Formula; Symmetry; Case; Theory; Remark; Result
w-AlN; -; P_Al defect, charge -2, atom: N with 1 P at 1.85 Å and 3 Al at 1.85 to 1.90 Å, 1.8 Å from the defect; r2SCAN ΔSCF; such values missed their lab check; "N 1s binding energy shift with respect to the pristine bulk -0.72 eV; initial-state term of ΔEB(N 1s) (defective minus perfect crystal) -0.39 eV; core-hole screening component of the nitrogen 1s XPS chemical shift vs. the defect-free crystal -0.33 eV"
breakup of free BH(CO)⁺ into the CO⁺ fragment ion and its neutral partner BH; -; -; ωB97M-V//ωB97X-D3(BJ); "not checked against measurements; unsure, as CCSD(T) disagrees"; dissociation energy at 0 K 6.92 eV
Ge3≡Ge• dangling bond near the Al2O3/Ge(001) interface; -; 0.6 Å into the Ge from interface 2, the lower (001) face of Ge against Al2O3, total charge 0, reaction: Ge• + H2 → Ge-H + H; r²SCAN; "one path at one site in one model; the released atom ends up bonded, not free; an end point may not be fully relaxed; not checked against measurements"; activation barrier in the forward direction 1.40 eV
rock salt-type AlN:Y (25% of cations); -; zero pressure, one Al36Y12N48 SQS; PBEsol; not checked against measurements; a-axis lattice parameter 4.321 Å
amorphous Al2O3 with 7.2 OH per nm²; -; "reaction O-[C3H9Si]* + Mo(MeCp)(CO)2(NO) → O-Mo(CO)2(NO)* + [C3H9Si]MeCp (Mo(MeCp)(CO)2(NO) = dicarbonyl(methylcyclopentadienyl)(nitrosyl)molybdenum) at a full inhibitor layer of (dimethylamino)trimethylsilane (bound by SiMe3(NMe2) + H* → SiC3H9* + C2H7N; 2.7 per nm²), less one molecule per cell,, 1.11 nm² cell, gas at 10 Pa"; transition-state theory on r2SCAN+rVV10; "not checked against measurements; one patch of a glass that a learned potential made; the slab has a lower form; with estimated vibrations"; "log₁₀ of the Arrhenius prefactor for the surface reaction starting from the adsorbed state, in s⁻¹, at 250 °C 13.1; log10[k(250 °C)/s⁻¹] for the adsorbed precursor state reacting -18.7"
2H-MoTe2; P6_3/mmc; Se_Te defect; r2SCAN+rVV10 with HSE06 band edges; -; only stable charge state q 0.00 e
O vacancy near the amorphous HfO2/amorphous InGa3Zn2O8 interface; -; site in the amorphous HfO2 film, 2.0 Å off interface 1, bonds to 3 hafnium and 1 zinc; TASK; "one site in one model; one charge is only metastable; includes a wider rearrangement of the stack; a charge may be bound only by the small cell; a lower structure may be missing; the same calculation in HSE06 missed its lab check"; +2/+1 CTL referenced to the VBM of amorphous InGa3Zn2O8 4.75 eV
cluster of 3 Mo atoms on Ru(0001) precovered with 0.25 ML of O at hcp sites in a (2×2) pattern; -; putative global minimum, unreacted with the surface; r2SCAN+rVV10; "this method missed its lab check; rests on an intact structure that is metastable against reacting with the surface; the slab's magnetism may be an artefact"; "Eb = [n E_adatom/slab − E_cluster/slab − (n − 1) E_slab]/n 0.68 eV; dissociation energy for loss of one atom as an isolated adatom 1.14 eV; E/atom above the bulk metal 1.60 eV; cohesive energy per atom of the adsorbed cluster, including its bonding to the surface, vs. free atoms (positive = bound) 4.38 eV"
tetragonal BaTiO3; P4mm; B_Ti defect, growth conditions chosen to minimise the dopant's formation energy, chemical potentials of -5.17 eV (B) and -8.24 eV (Ti) referenced to the elements; r2SCAN with HSE06 band edges; "the perfect host is probably unstable at 0 K; not checked against measurements"; "E_f(q = +3, EF = E_VBM) 0.48 eV; E_f(q = +2, EF = E_VBM) 0.89 eV; E_f(q = -1, EF = E_VBM) 3.21 eV; defect formation energy with EF halfway between the VBM and CBM 1.56 eV"
gaseous HNEtMe⁺; -; doublet, cation of: ethylmethylamine; ωB97X-D3(BJ); -; "length of the shortest C-H bond 1.097 Å; maximum C–H bond length 1.110 Å; r(C–C) 1.517 Å; length of the shortest C-N bond 1.434 Å; maximum C–N bond length 1.440 Å; internuclear distance of the N–H bond 1.022 Å"
dissociation of SiBrCl* into SiCl* and Br* on the Si-terminated HfSi(210) surface (lattice parameters b < c < a); -; -; RPBE//rev-vdW-DF2; -; Ea from the adsorbed reactant 0.10 eV
low-density a-InGaZnO4 (ρ = 4.75 g/cm³); -; "In atom (bonded to 5 O; 3.63 Å from the defect) at interstitial H (charge -1; as a hydroxyl; nearest metals Zn at 2.5 Å, Zn at 2.5 Å, Zn at 3.2 Å, Ga at 3.6 Å and In at 3.6 Å)"; HSE06 on r2SCAN geometries; "such values missed their lab check, which had only other elements; a learned potential made the glass; metals trap two of the electrons, and in HSE06 such forms are almost never as stable as charge +1"; quadrupole coupling constant C_Q of ¹¹⁵In 383 MHz
one Ru atom on free-standing single-layer h-BN with one missing B atom, under 6% biaxial tensile strain; -; relaxed adsorption geometry; r2SCAN+rVV10; this method missed its lab check; atom–sheet distance, measured from the sheet's mid-plane 0.82 Å
Ir(111) with adsorbed CH3I; -; -; rev-vdW-DF2; this method missed its lab check; "E_ads (negative if bound) -1.06 eV; formation energy E_f with respect to gaseous CH4, HI and H2 -0.40 eV"
cleavage of the Si-N bond in Si(NHSiH3)2(NH2)-NHSiH3 (a Si3N4 model cluster) by aqueous F⁻; -; with 3 extra explicit water molecules and 1 M etchant, via an associative route; r2SCAN-D4/SMD//B3LYP-D4; "this method missed its lab check; the change with temperature is unreliable; ωB97M-V's Si-N barriers are far below those from measured etch rates"; per-bond log10 TST rate (rate in s⁻¹) for 1 M etchant at T = 80 °C 0.7
Al3Sc; Pm-3m; free-standing 1.18 nm thick (111) film, 5 atomic layers, with 3.5 H atoms/nm² adsorbed in an ordered layer on the top face, 300 K, current along [10-1]; RPBE on rescaled r2SCAN geometries; not checked against measurements; "width-normalized ballistic conductance 5.00 G₀/nm; ballistic Landauer conductance per cross-sectional area G/A 0.324 ×10¹⁵ S/m²; ballistic conductance per unit area normalised by its bulk value 0.577; ratio of electrical conductivity to that of the bulk for a common constant relaxation time 0.316; ballistic conductance relative to the clean film along the same crystal direction 0.947"